DFT results

Crystal, Case, Theory, Remark, Result
amorphous Al2O3 with 7.2 OH per nm², "reaction O-H* + Mo(NtBu)2(NMe2)2 → O-Mo(NtBu)2(NMe2)* + HNMe2 (Mo(NtBu)2(NMe2)2 = bis(tert-butylimido)bis(dimethylamido)molybdenum) at a full inhibitor layer of ethanol (bound by EtOH + OH* → C2H5O* + H2O; 5.4 per nm²), 1.11 nm² cell, gas at 10 Pa", transition-state theory on HSE06-D3(BJ)//r²SCAN+rVV10, "not checked against measurements; a surface atom is drawn up, over an unknown barrier; an unconfirmed saddle; crowded by its periodic images; one patch of a glass that a learned potential made; the slab has a lower form; with estimated vibrations", "log k (base 10, k in s⁻¹) for the surface reaction from the adsorbed state at 250 °C -17.5"
"methylated a-SiO2 representing SiOCH, with surface densities of 2.8 nm⁻² for Si-CH3 and 1.4 nm⁻² for OH", "reaction O-H* + MoO2Cl2 → O-MoO2Cl* + HCl at a full inhibitor layer of butylphosphonic acid (bound by BuPO3H2 + OH* → PC4H10O3* + H2O; 0.7 per nm²), cell footprint 1.45 nm², gas pressure set to 10 Pa", transition-state theory on rev-vdW-DF2//r²SCAN+rVV10, not checked against measurements; an unconfirmed saddle; one patch of a glass that a learned potential made; the slab may have a lower form; with estimated vibrations, "log k (base 10, k in s⁻¹) for the surface reaction from the adsorbed state at 400 °C 1.6"
bare Cu(111), "reaction Ru(EtCp)(dmpd) → Ru(dmpd)* + EtCp* (Ru(EtCp)(dmpd) = (2,4-dimethylpentadienyl)(ethylcyclopentadienyl)ruthenium), 0.88 nm² cell, gas at 10 Pa", transition-state theory on optB88-vdW//r²SCAN+rVV10, r2SCAN+rVV10 missed its lab check on sticking probabilities; crowded by its periodic images; the saddle covers only part of the step; with estimated vibrations, "log k (base 10, k in s⁻¹) for the surface reaction from the adsorbed state at 250 °C -1.8"
bare (110) face of tungsten, "reaction Hf(NMe2)4 → Hf(NMe2)3* + NMe2* (Hf(NMe2)4 = tetrakis(dimethylamido)hafnium) at a full inhibitor layer of 1,3-diisopropylimidazol-2-ylidene (bound by IiPr → C9H15N2* + ½ H2; 1.3 per nm²), cell footprint 1.48 nm², gas pressure set to 10 Pa", transition-state theory on rev-vdW-DF2//r²SCAN+rVV10, "not checked against measurements; from a constrained structure, not a true saddle; the top may be a constrained point on the way into the layer; with estimated vibrations", "log k (base 10, k in s⁻¹) for the surface reaction from the adsorbed state at 250 °C 0.1"
amorphous Ta2O5 with 4.7 OH per 100 Å² of surface, "reaction [C2H5O]* + Ru(tmm)(CO)3 → [C2H5O]Ru(tmm)(CO)2* + CO (Ru(tmm)(CO)3 = tricarbonyl(trimethylenemethane)ruthenium) at a full inhibitor layer of ethanol (bound by EtOH + OH* → C2H5O* + H2O; 4.7 per nm²), less one molecule per cell,, cell footprint 1.27 nm², gas pressure set to 10 Pa", transition-state theory on ωB97M-V//r²SCAN+rVV10, not checked against measurements; an unconfirmed saddle; one patch of a glass that a learned potential made; the slab has a lower form; with estimated vibrations, "log k (base 10, k in s⁻¹) for the surface reaction from the adsorbed state at 250 °C -3.5"
amorphous HfO2 with 6.7 OH per 100 Å² of surface, "reaction O-H* + HfCp(NMe2)3 → O-Hf(C5H5)(NMe2)2* + HNMe2 (HfCp(NMe2)3 = (cyclopentadienyl)tris(dimethylamido)hafnium) at a full inhibitor layer of butylphosphonic acid (bound by BuPO3H2 + OH* → PC4H10O3* + H2O; 3.3 per nm²), cell footprint 1.19 nm², gas pressure set to 10 Pa", transition-state theory on ωB97M-V//r²SCAN+rVV10, "not checked against measurements; from a constrained structure, not a true saddle; one patch of a glass that a learned potential made; with estimated vibrations", "log k (base 10, k in s⁻¹) for the surface reaction from the adsorbed state at 250 °C -36.8"
bare (0001) face of ruthenium, "reaction [C5H14NSi]* + HfI4 → I* + [C5H14NSi]HfI3* at a full inhibitor layer of (dimethylamino)trimethylsilane (bound by SiMe3(NMe2) → SiC5H14N* + ½ H2; 1.9 per nm²), cell footprint 1.57 nm², gas pressure set to 10 Pa", transition-state theory on optB88-vdW//r²SCAN+rVV10, not checked against measurements; an unconfirmed saddle; with estimated vibrations, "log k (base 10, k in s⁻¹) for the surface reaction from the adsorbed state at 250 °C 7.2"
"model native oxide of W: a-WO3, 4.1 OH nm⁻²", "reaction MoOCl4 → MoOCl3* + Cl*, cell footprint 1.46 nm², gas pressure set to 10 Pa", transition-state theory on optB88-vdW//r²SCAN+rVV10, r2SCAN+rVV10 missed its lab check on sticking probabilities; one patch of a glass that a learned potential made; with estimated vibrations, "log k (base 10, k in s⁻¹) for the surface reaction from the adsorbed state at 250 °C 6.3"
amorphous Si3N4 with 4.3 NH2 and 4.3 NH per 100 Å² of surface, "reaction Ru(tmm)(CO)3 → RuC7H6O3(NH2)* (in which the surface's Si-N bond parts, with what it took from the surface in brackets; Ru(tmm)(CO)3 = tricarbonyl(trimethylenemethane)ruthenium), cell footprint 1.16 nm², gas pressure set to 10 Pa", transition-state theory on rev-vdW-DF2//r²SCAN+rVV10, this method missed its lab check on sticking probabilities; its edge-sharing tetrahedra may be unusually reactive; one patch of a glass that a learned potential made; the slab has a lower form; with estimated vibrations, "log k (base 10, k in s⁻¹) for the surface reaction from the adsorbed state at 250 °C -4.1"
bare TiN(100) surface, "reaction EtSH → SH* + C2H5* (EtSH = ethanethiol), cell footprint 1.16 nm², gas pressure set to 10 Pa", transition-state theory on rev-vdW-DF2//r²SCAN+rVV10, this method missed its lab check on sticking probabilities; a lower path may exist; with estimated vibrations, "log k (base 10, k in s⁻¹) for the surface reaction from the adsorbed state at 250 °C 3.7"
amorphous InGaZnO4 with 6.9 OH per 100 Å² of surface, "reaction O-H* + MoO2Cl2 → O-MoOCl2(OH)*, cell footprint 1.16 nm², gas pressure set to 10 Pa", transition-state theory on HSE06-D3(BJ)//r²SCAN+rVV10, r2SCAN+rVV10 missed its lab check on sticking probabilities; a lower path may exist; one patch of a glass that a learned potential made; the adsorbed molecule has a nearly broken bond; the slab has a lower form; with estimated vibrations, "log k (base 10, k in s⁻¹) for the surface reaction from the adsorbed state at 250 °C 5.8"
amorphous MoO3 with 4.1 OH per nm² (a model of molybdenum's native oxide), "reaction HfCp(NMe2)3 → Hf(C5H5)(NMe2)2* + NMe2* (HfCp(NMe2)3 = (cyclopentadienyl)tris(dimethylamido)hafnium), 1.46 nm² cell, gas at 10 Pa", transition-state theory on HSE06-D3(BJ)//r²SCAN+rVV10, r2SCAN+rVV10 missed its lab check on sticking probabilities; a lower path may exist; an electron probably moves on adsorption; its electronic state is in doubt; one patch of a glass that a learned potential made; the path was followed in a higher electronic state; with estimated vibrations, "log k (base 10, k in s⁻¹) for the surface reaction from the adsorbed state at 250 °C 2.6"